Calculated properties

crystal & symmetry & theory & remark & energy of mixing from MoTlO4 and WTlO4 in the Cmmm structure [meV/atom] \\
\hline
orthorhombic MoWTl2O8 & Immm & WC & doubtful: it includes the strain energy of another functional's geometry & -2.776 \\